Relaxed structures from a DFT study of these cases:
- an inhibitor layer of trimethoxy(phenyl)silane (bound by SiPh(OMe)3 + H* → SiC8H11O2* + CH4O) on amorphous Al2O3 with 7.2 OH per nm²
- a full inhibitor layer of trimethoxy(phenyl)silane (bound by SiPh(OMe)3 + H* → SiC8H11O2* + CH4O) on amorphous Al2O3 with 7.2 OH per nm²

They can include metastable forms and reference structures, such as a clean host or a free molecule. Learned potentials proposed many of the starting structures, and made any amorphous part.

A slab (Al36C8H24O63Si), relaxed in r2SCAN+rVV10 with the first 52 atoms held:
132
Lattice="10.3634 0 0 -0.0736 10.699 0 0 0 32.5" pbc="T T F"
H 0.559 4.656 6
H 9.607 0.713 6.199
H 5.632 10.403 6.731
O 0.467 5.129 6.829
O 9.748 10.666 6.761
H 9.216 6.821 7.071
O 5.081 10.394 7.52
H 5.85 3.325 7.611
H 1.074 0.032 7.696
O 8.667 6.339 7.703
O 9.895 2.857 7.856
O 7.309 9.059 7.923
O 7.394 1.112 8.008
O 5.21 2.731 8.013
O 2.407 3.369 8.13
Al 9.449 4.684 8.081
Al 1.776 5.05 8.104
O 2.843 6.349 8.106
Al 8.641 10.293 8.097
O 1.708 0.529 8.281
Al 1.059 2.227 8.485
Al 5.694 1.061 8.626
O 7.882 4.029 8.639
O 9.609 8.793 8.656
Al 8.473 2.212 8.85
Al 5.698 9.097 8.78
Al 8.071 7.672 8.858
O 3.776 9.044 9.201
Al 3.864 3.176 9.336
O 0.419 4.942 9.326
O 9.387 0.712 9.424
Al 3.141 7.388 9.432
O 4.031 1.361 9.509
O 6.329 7.542 9.528
Al 2.936 10.63 9.5
O 5.972 10.427 9.972
Al 6.879 4.149 10.114
O 0.801 2.328 10.245
O 5.134 4.168 10.174
Al 10.305 8.272 10.16
O 1.593 7.613 10.329
O 9.011 7.104 10.36
O 7.605 2.534 10.503
O 2.728 4.054 10.619
Al 0.226 0.58 10.739
O 4.096 6.629 10.674
Al 0.954 4.024 10.781
O 1.936 10.629 10.955
O 7.274 5.504 11.122
Al 5.875 6.843 11.183
O 9.971 9.604 11.252
Al 4.009 4.947 11.604
Al 5.884 10.116 11.638
Al 8.893 5.934 11.699
O 10.051 4.545 11.949
Al 8.012 1.816 12.089
Al 1.99 7.267 12.082
O 9.739 1.323 12.216
O 6.368 8.449 12.193
O 4.387 10.533 12.494
O 6.879 0.553 12.58
O 2.478 5.65 12.569
O 5.235 5.971 12.622
O 0.268 7.413 12.653
Al 2.554 10.397 12.689
O 4.513 3.567 12.77
Al 10.101 9.116 12.894
O 2.726 8.536 13.067
O 7.633 3.12 13.185
O 2.312 1.423 13.34
O 8.606 5.919 13.509
O 0.877 10.225 13.531
Al 0.397 1.203 13.718
Al 3.495 2.59 13.841
Al 6.01 3.337 13.785
Al 9.664 4.357 13.805
Al 7.063 8.506 13.874
O 8.812 8.599 13.934
Al 5.369 0.239 14.025
O 0.301 2.919 14.318
Al 2.263 5.363 14.313
Al 5.122 6.148 14.326
Al 9.947 7.033 14.45
O 5.076 1.908 14.494
O 0.541 5.509 14.531
H 1.23 3.254 14.648
O 2.631 3.75 14.802
O 6.485 7.147 14.807
O 6.63 9.991 14.792
O 6.038 4.718 14.921
O 3.486 6.585 14.875
Al 2.825 8.336 14.94
O 3.909 9.96 14.901
O 9.423 0.92 14.957
Al 7.636 5.631 15.095
O 0.957 8.051 15.164
O 8.648 4.136 15.347
Al 8.052 10.646 15.671
H 3.913 10.169 15.847
Al 9.142 2.51 15.873
O 8.848 6.74 15.938
H 0.783 8.34 16.072
H 8.564 7.597 16.33
O 7.599 1.552 16.355
O 2.92 8.513 16.71
O 8.54 9.396 16.767
H 6.885 1.755 16.97
H 2.071 1.394 17.151
H 3.366 3.473 17.191
H 9.406 9.5 17.181
O 10.163 2.517 17.262
C 3.058 1.392 17.609
H 0.15 3.351 17.574
C 3.776 2.583 17.653
Si 2.575 9.3 18.045
O 0.94 9.586 18.005
C 3.572 0.214 18.174
C 5.018 2.621 18.277
H 5.567 3.556 18.331
H 3.216 6.51 18.67
C 4.835 0.27 18.781
H 0.178 0.634 18.752
C 5.548 1.463 18.844
C 0.336 10.32 19.088
H 5.178 10.073 19.228
H 6.511 1.493 19.344
H 1.636 6.858 19.41
O 2.98 8.451 19.379
H 9.781 9.81 19.382
C 2.711 7.058 19.471
H 1.002 10.361 19.954
H 3.079 6.705 20.434
